compound  space group  case  method  calculated band gap [eV]
Sr10N4SeS3  P1  -  MS0  1.22
TaAs2 (tantalum diarsenide)  C2/m  applied [010]–[001] shear of +2.25%  PBEsol  0.00